Simulation summary

- surface reaction RuO3(OH)_ads → RuO3_ads + OH_ads at the Al/Ru-terminated (110) surface of RuAl: harmonic transition-state theory on optB88-vdW//rev-vdW-DF2 (remark: the same calculation in rev-vdW-DF2 missed its lab check on barriers; further bonds break past the saddle) log10 of the forward rate constant in s⁻¹ (200 °C) 11.9, log10 of the forward rate constant in s⁻¹ (300 °C) 12.1, log10 of the forward rate constant in s⁻¹ (400 °C) 12.2, log10 of the backward rate constant in s⁻¹ (300 °C, per site at unit coverages) 10.6
- the reaction Hf(NH3)Cl* → Hf(NH2)Cl* + H* on Hf/N-terminated HfN(100): harmonic transition-state theory on rev-vdW-DF2 (remark: this method missed its lab check on barriers; the barrier may be too low, as DFT didn't follow the whole path) log10 of the forward rate constant in s⁻¹ (200 °C) 10.7, log10 of the forward rate constant in s⁻¹ (300 °C) 11.0, log10 of the forward rate constant in s⁻¹ (400 °C) 11.1, log10 of the backward rate constant in s⁻¹ (300 °C, per site at unit coverages) -5.0
- the reaction Ru(cymene)(tmm)* → Ru(cyclo[C(C(CH3)2)CHCHC(CH3)CHCH])(tmm)* + H* on Ru(0001) precovered with 7.5 CO per nm², 1.59 nm² cell, cymene: p-cymene, tmm: trimethylenemethane: harmonic transition-state theory on optB88-vdW//rev-vdW-DF2 (remark: the same calculation in rev-vdW-DF2 missed its lab check on clean surfaces' barriers; the barrier may be far too high, as the path may not begin at the reactant's lowest pose; may be too fast, as any rise to the separated fragments isn't counted) log10 of the forward rate constant in s⁻¹ (200 °C) 2.1, log10 of the forward rate constant in s⁻¹ (300 °C) 3.9, log10 of the forward rate constant in s⁻¹ (400 °C) 5.2
- reaction Ni(EtCp)2* → Ni(cyclo[C(CHCH3)CHCHCHCH])(EtCp)* + H* on Ni/Si-terminated NiSi(111) precovered with 2.6 H per nm², cell cross-section 1.54 nm^2: harmonic transition-state theory on rev-vdW-DF2 (remark: this method missed its lab check on clean surfaces' barriers; may be too fast, as any rise to the separated fragments isn't counted) log10 of the forward rate constant in s⁻¹ (200 °C) 4.9, log10 of the forward rate constant in s⁻¹ (300 °C) 6.4, log10 of the forward rate constant in s⁻¹ (400 °C) 7.5
- ZrBr2* + H* → ZrBr* + HBr* on Al-terminated D0₂₃-ZrAl3(110): harmonic transition-state theory on r2SCAN+rVV10//rev-vdW-DF2 (remark: the same calculation in rev-vdW-DF2 missed its lab check on barriers) log10 of the forward rate constant in s⁻¹ (200 °C, per site at unit coverages) -10.0, log10 of the forward rate constant in s⁻¹ (300 °C, per site at unit coverages) -5.9, log10 of the forward rate constant in s⁻¹ (400 °C, per site at unit coverages) -3.0, log10 of the backward rate constant in s⁻¹ (300 °C, per site at unit coverages) 12.3
- breakup of surface-bound Rh(CH2CHCH2)(CO)2 into adsorbed Rh(CO)2 and CH2CHCH2 fragments on the (111) face of rhodium already carrying 6.0 NH per square nanometer, cell cross-section 1.01 nm^2: harmonic transition-state theory on rev-vdW-DF2 (remark: this method missed its lab check on clean surfaces' barriers; the layer rearranges into a higher form than its reference, and a lower one may exist; the barrier may be too high, as the path starts above the reactants' lowest state; DFT didn't follow the whole path; may be too fast, as any rise to the separated fragments isn't counted) log10 of the forward rate constant in s⁻¹ (200 °C) -1.5, log10 of the forward rate constant in s⁻¹ (300 °C) 0.9, log10 of the forward rate constant in s⁻¹ (400 °C) 2.5
- reaction Cu(hfac)(cod)* → Cu(cyclo[CCH2CH2CHCHCH2CH2CH])(hfac)* + H* on Al-terminated θ-CuAl2(001) precovered with 15.9 Al per nm², 1.83 nm² cell, cod: 1,5-cyclooctadiene, hfac: hexafluoroacetylacetonate: harmonic transition-state theory on optB88-vdW//rev-vdW-DF2 (remark: the same calculation in rev-vdW-DF2 missed its lab check on clean surfaces' barriers; the surface itself rearranges; may be too fast, as any rise to the separated fragments isn't counted) log10 of the forward rate constant in s⁻¹ (200 °C) -3.4, log10 of the forward rate constant in s⁻¹ (300 °C) -0.6, log10 of the forward rate constant in s⁻¹ (400 °C) 1.3, log10 of the reaction probability per collision from the gas (300 °C) 0.0
- Ir(CH2CHCH2)(CO)3* + O* → Ir(CH2CHCH)(CO)3* + OH* on Ir(211) predosed to 7.7 O per nm², cell cross-section 1.82 nm^2: harmonic transition-state theory on RPBE//rev-vdW-DF2 (remark: an adsorbed state may be short-lived; it may split as it lands; only an estimate, as no saddle converged; may be too fast, as any rise to the separated fragments isn't counted) log10 of the forward rate constant in s⁻¹ (200 °C, per site at unit coverages) 0.5, log10 of the forward rate constant in s⁻¹ (300 °C, per site at unit coverages) 2.7, log10 of the forward rate constant in s⁻¹ (400 °C, per site at unit coverages) 4.2
- dissociation of adsorbed MoI2 into adsorbed MoI and I on Mo/Si-terminated tetragonal MoSi2(110): harmonic transition-state theory on optB88-vdW//rev-vdW-DF2 (remark: the same calculation in rev-vdW-DF2 missed its lab check on barriers; the saddle has no imaginary mode on a rigid slab) log10 of the forward rate constant in s⁻¹ (200 °C) 4.6, log10 of the forward rate constant in s⁻¹ (300 °C) 6.0, log10 of the forward rate constant in s⁻¹ (400 °C) 7.0, log10 of the backward rate constant in s⁻¹ (300 °C, per site at unit coverages) 11.4
- reaction Al(CH3)2Cl* → Al(CH3)2* + Cl* on Al/Sc-terminated Al3Sc(111) precovered with 2.5 (MeCp) per nm², cell cross-section 2.03 nm^2: harmonic transition-state theory on r2SCAN+rVV10//rev-vdW-DF2 (remark: the same calculation in rev-vdW-DF2 missed its lab check on clean surfaces' barriers; the surface itself rearranges; the layer rearranges into a higher form than its reference, and a lower one may exist; may include a further rebuilding of the surface; may be too fast, as any rise to the separated fragments isn't counted) log10 of the forward rate constant in s⁻¹ (200 °C) 9.0, log10 of the forward rate constant in s⁻¹ (300 °C) 9.5, log10 of the forward rate constant in s⁻¹ (400 °C) 9.9, log10 of the reaction probability per collision from the gas (300 °C, if the layer doesn't block it) -0.6
- surface reaction Si3H8* → SiH3SiHSiH3* + H* on silicon-terminated CoSi2(111) precovered with 3.6 CO/nm², cell cross-section 1.12 nm^2: harmonic transition-state theory on RPBE//rev-vdW-DF2 (remark: the reactant is unbound in this method, so this means little) log10 of the forward rate constant in s⁻¹ (200 °C) 4.5, log10 of the forward rate constant in s⁻¹ (300 °C) 5.8, log10 of the forward rate constant in s⁻¹ (400 °C) 6.8
- Ti(CH3)Cl3* dissociation to Ti(CH2)Cl3* + H* over Cl-precovered (10.3 nm⁻²), Si-terminated C54-TiSi2(111), cell cross-section 1.36 nm^2: harmonic transition-state theory on r2SCAN+rVV10//rev-vdW-DF2 (remark: the same calculation in rev-vdW-DF2 missed its lab check on clean surfaces' barriers; the surface itself rearranges; the layer rearranges into a lower form than its reference; it may split as it lands; the layer has a lower arrangement that the search missed; counts from the reactant's rearranged layer; the top may be too high, as its layer is in a higher form than the reactant's; may include a further rebuilding of the surface; may be too fast, as any rise to the separated fragments isn't counted) log10 of the forward rate constant in s⁻¹ (200 °C) -8.8, log10 of the forward rate constant in s⁻¹ (300 °C) -5.3, log10 of the forward rate constant in s⁻¹ (400 °C) -2.8
- chd* → cyclo[CH2CHCHCHCHCH]* + H* on Mo(110) at a N(CH3)2 precoverage of 3.6 nm⁻², 1.12 nm² cell, chd: 1,3-cyclohexadiene: harmonic transition-state theory on RPBE//rev-vdW-DF2 (remark: the layer rearranges into a higher form than its reference, and a lower one may exist; may be too fast, as any rise to the separated fragments isn't counted; the reactant is unbound in this method, so this means little) log10 of the forward rate constant in s⁻¹ (200 °C) 10.7, log10 of the forward rate constant in s⁻¹ (300 °C) 11.2, log10 of the forward rate constant in s⁻¹ (400 °C) 11.5
- the reaction Ta(CH3)3Cl2* → Ta(CH3)2Cl2* + CH3* on Si-terminated TaSi2(10-12) precovered with 6.5 I per nm², 1.53 nm² cell: harmonic transition-state theory on rev-vdW-DF2 (remark: this method missed its lab check on clean surfaces' barriers; the surface itself rearranges; an adsorbed state may be short-lived; the layer rearranges into a higher form than its reference, and a lower one may exist; the search may have missed a lower arrangement of the layer; only an estimate, as no saddle converged; may be too fast, as any rise to the separated fragments isn't counted) log10 of the forward rate constant in s⁻¹ (200 °C) -9.1, log10 of the forward rate constant in s⁻¹ (300 °C) -5.8, log10 of the forward rate constant in s⁻¹ (400 °C) -3.4
- dissociation of adsorbed SiH3Cl into adsorbed SiH2Cl and adsorbed H on the Si-terminated (011) surface of PtSi (b < a < c setting) precovered with 15.8 Si per nm², cell cross-section 1.58 nm^2: harmonic transition-state theory on RPBE//rev-vdW-DF2 (remark: the search may have missed a lower arrangement of the layer; the reactant is unbound in this method, so this means little) log10 of the forward rate constant in s⁻¹ (200 °C) 6.0, log10 of the forward rate constant in s⁻¹ (300 °C) 7.0, log10 of the forward rate constant in s⁻¹ (400 °C) 7.7
- decomposition of adsorbed SiCl2N(CH3)2 to adsorbed SiClN(CH3)2 and adsorbed Cl on silicon-terminated HfSi(210) (indexed with b < c < a): harmonic transition-state theory on rev-vdW-DF2 (remark: this method missed its lab check on barriers) log10 of the forward rate constant in s⁻¹ (200 °C) 12.5, log10 of the forward rate constant in s⁻¹ (300 °C) 12.5, log10 of the forward rate constant in s⁻¹ (400 °C) 12.5, log10 of the backward rate constant in s⁻¹ (300 °C, per site at unit coverages) 8.8
- reaction Al(N(CH3)2)2Cl* → Al(N(CH3)2)Cl* + N(CH3)2* on Al/Cu-terminated η2-CuAl(001) (axes b < c < a): harmonic transition-state theory on RPBE//rev-vdW-DF2 (remark: the barrier may be too low, as DFT didn't follow the whole path) log10 of the forward rate constant in s⁻¹ (200 °C) 4.0, log10 of the forward rate constant in s⁻¹ (300 °C) 5.7, log10 of the forward rate constant in s⁻¹ (400 °C) 6.9, log10 of the backward rate constant in s⁻¹ (300 °C, per site at unit coverages) 6.4, log10 of the reaction probability per collision from the gas (300 °C) -1.1
- dissociation of adsorbed SiCl2I into SiClI* and Cl* on Si-terminated Mo5Si3(110): harmonic transition-state theory on optB88-vdW//rev-vdW-DF2 (remark: the same calculation in rev-vdW-DF2 missed its lab check on barriers; further bonds break past the saddle) log10 of the forward rate constant in s⁻¹ (200 °C) 11.2, log10 of the forward rate constant in s⁻¹ (300 °C) 11.5, log10 of the forward rate constant in s⁻¹ (400 °C) 11.7, log10 of the backward rate constant in s⁻¹ (300 °C, per site at unit coverages) 3.4
- dissociation of adsorbed Al(CH3)2Cl into Al(CH3)2* and Cl* on Al-terminated Ni2Al3(10-11): harmonic transition-state theory on r2SCAN+rVV10//rev-vdW-DF2 (remark: the same calculation in rev-vdW-DF2 missed its lab check on barriers) log10 of the forward rate constant in s⁻¹ (200 °C) 10.1, log10 of the forward rate constant in s⁻¹ (300 °C) 10.5, log10 of the forward rate constant in s⁻¹ (400 °C) 10.9, log10 of the backward rate constant in s⁻¹ (300 °C, per site at unit coverages) 8.7, log10 of the reaction probability per collision from the gas (300 °C) 0.0
- dissociation of adsorbed CH3CHO into CH3CO* and H* on Al-terminated NiAl(100): harmonic transition-state theory on optB88-vdW//rev-vdW-DF2 (remark: the same calculation in rev-vdW-DF2 missed its lab check on barriers) log10 of the forward rate constant in s⁻¹ (200 °C) 7.9, log10 of the forward rate constant in s⁻¹ (300 °C) 8.9, log10 of the forward rate constant in s⁻¹ (400 °C) 9.6, log10 of the backward rate constant in s⁻¹ (300 °C, per site at unit coverages) 4.5, log10 of the reaction probability per collision from the gas (300 °C) 0.0
- reaction dmap* → CH3N(CH3)CH2C(CH3)O* + H* on Ni-terminated δ-Ni2Si(100) (axes b < a < c) precovered with 15.3 Si per nm², 1.05 nm² cell, dmap: 1-dimethylamino-2-propoxide: harmonic transition-state theory on r2SCAN+rVV10//rev-vdW-DF2 (remark: the same calculation in rev-vdW-DF2 missed its lab check on clean surfaces' barriers; a structure isn't fully relaxed) log10 of the forward rate constant in s⁻¹ (200 °C) -5.1, log10 of the forward rate constant in s⁻¹ (300 °C) -1.8, log10 of the forward rate constant in s⁻¹ (400 °C) 0.4
- bond scission step c-[C(CH3)(SiH2)CHCHCHCH]* → c-[C(CH3)(SiH)CHCHCHCH]* + H* on the Sc/Si termination of ScSi(010) (lattice constants c < a < b): harmonic transition-state theory on RPBE//rev-vdW-DF2 log10 of the forward rate constant in s⁻¹ (200 °C) 7.5, log10 of the forward rate constant in s⁻¹ (300 °C) 8.6, log10 of the forward rate constant in s⁻¹ (400 °C) 9.3, log10 of the backward rate constant in s⁻¹ (300 °C, per site at unit coverages) 7.3